First-principles data

Compound & Symmetry & Case & Theory & Remark & Result \\
\hline
amorphous oxide of In and Ga in the atomic ratio 3:1 & - & O atom (bonded to 2 In and 1 Ga; 3.70 Å from the defect) at interstitial H (charge +1; as a hydroxyl; nearest metals Ga at 2.3 Å, In at 2.6 Å, In at 2.8 Å, In at 3.0 Å and In at 3.0 Å) & HSE06 on r2SCAN geometries & such values missed their lab check; a learned potential made the glass & quadrupole coupling C_Q of ¹⁷O 4.72 MHz \\
amorphous InGaZnO4 (cooled at 3 K/ps) & - & In atom (bonded to 5 O; 2.62 Å from the defect) at an O vacancy (charge +2; the missing O was bonded to 3 In and 1 Zn; nearest metals In at 2.2 Å, In at 2.3 Å, In at 2.6 Å, Zn at 2.7 Å and Ga at 3.1 Å) & DFT-r2SCAN & not checked against measurements; a learned potential made the glass; without the cell's charged background, about 0.2 eV higher per unit of positive charge; with the core hole its sign may differ & initial-state In 1s binding-energy shift (relative to its element's mean in the defect-free film) 0.42 eV; initial-state In 1s binding-energy shift (relative to the same atom without the defect) 0.45 eV \\
180° polarization domain wall with (100) as its wall plane in ferroelectric tetragonal PbTiO$_3$ & - & at -2% biaxial strain across the polar axis & HSE06 on r2SCAN+rVV10 geometries & not checked against measurements & wall energy 336.2 mJ/m² \\
dimerized Ge(100)-(2×1) with one terminal Ge-Cl bond per dimer atom & - & etch step (*Ge)2(*GeCl)GeCl + HF(g) → (*Ge)2GeClF + *GeHCl (HF breaking the Ge-Ge dimer bond), 1.28 nm² cell & transition-state theory on RPBE//r2SCAN+rVV10 & r2SCAN+rVV10 missed its lab check on barriers & log10 of the rate of crossing the barrier in s⁻¹ (from the gas at 1 Torr, per free site, 25 °C) -26.7; log10 of the rate of crossing the barrier in s⁻¹ (from the gas at 1 Torr, per free site, 250 °C) -13.9; log10 of the rate of crossing the barrier in s⁻¹ (from the gas at 1 Torr, per free site, 600 °C) -7.1 \\
Al$_7$BN$_8$ & #8 & Si-on-B substitution (Si$_{B}$), an ordered alloy, with the pure elements as reservoirs & r2SCAN with HSE06 band edges & not checked against measurements & formation energy with Fermi level in mid gap -1.98 eV; most stable charge with Fermi level in mid gap 1 e \\
β-Si$_3$N$_4$(0001) with 6.0 × 10¹⁴ cm⁻² OH and 6.0 × 10¹⁴ cm⁻² NH & - & MoO2Cl2 adsorbed on a full inhibitor layer of (dimethylamino)trimethylsilane (bound by SiMe3(NMe2) + H* → SiC3H9* + C2H7N; 2.0 per nm²), less one molecule per cell,, 1.50 nm² cell & transition-state theory on r2SCAN+rVV10 & not checked against measurements; the slab has a lower form; with estimated vibrations & Arrhenius activation energy of molecular desorption (400 °C) 0.76 eV; log10 of the prefactor of molecular desorption in s⁻¹ (400 °C) 17.0; log10 of the rate constant of molecular desorption in s⁻¹ (250 °C) 9.7; log10 of the rate constant of molecular desorption in s⁻¹ (400 °C) 11.3; log10 of the rate constant of molecular desorption in s⁻¹ (550 °C) 12.3 \\
Hf adatom on free-standing 1H-phase MoS$_2$ monolayer with three missing S columns about a single ring & - & - & r2SCAN+rVV10 & this method missed its lab check & binding energy (at its deepest site, against the free atom, positive if bound) 7.72 eV; energy relative to the free atom (at the transition state for passing through) -5.10 eV; energy relative to bulk Hf (at its deepest site) -1.03 eV; energy relative to bulk Hf (at the transition state for passing through) 1.59 eV; energy relative to an adatom on the pristine sheet (at its deepest site) -4.92 eV; energy relative to an adatom on the pristine sheet (at the transition state for passing through) -2.30 eV \\
GaN & #186 & N-site H at an a-type TED, Burgers vector 1/3⟨11-20⟩, line along [0001], glide plane (1-100), core structure: 5/7 ring, one defect per 10.4 Å of line & DFT-r2SCAN & not checked against measurements & transition level above the bulk valence band (+2/0, in the bulk) 1.68 eV \\
fluorinated β-Ga2O3(010), with 11.6 F per nm² & - & reaction Ga* + F* + Sn(acac)2(g) → Ga(acac)* + SnF(acac)(g) at a top Ga atom (originally bonded to 3 F and 2 O), 1.37 nm² cell & RPBE//r2SCAN+rVV10 & not checked against measurements; the surface is metastable, as it has a lower form & reaction energy of the ligand's uptake -0.67 eV \\
oxidative attack of H$_2$O$_2$ on the Ge–Si bond of the Ge(OH)$_2$F–SiH$_3$ cluster model of SiGe in water & - & 3 further explicit waters, etchant at 1 mol/L, multistep oxidation & ωB97M-V/SMD//B3LYP-D4 & this method missed its lab check; no saddle was found, so a constrained structure stands in for it & Gibbs energy of the first transition state relative to the separated reactants (Si-O forms, 25 °C) 31.7 kJ/mol \\
gas-phase reaction CH3CH(CH3)NCHCHNH → CH3CHCH3 + NHCHCHN & - & - & a collision-limit estimate on PBE0-D3(BJ) with Lindemann falloff & not checked against measurements & log10 of an upper bound on the rate constant in s⁻¹ (300 °C, in 100 Pa of N2) -7.7 \\
bare Mo(110) & - & C atom (in C2H6Ga; bonded to 3 H and Ga) of the adsorbed product of the step GaMe3 → GaMe2* + Me*, coverage 0.89 per nm² & r2SCAN on r2SCAN+rVV10 geometries & the product may have lower forms & Bader charge of C (ground state) -0.36 e; Bader charge of C (with the core hole, counting its charge) -1.20 e; adsorbate's gain of Bader electrons with the core hole (which overstates the charge transfer) 0.67 \\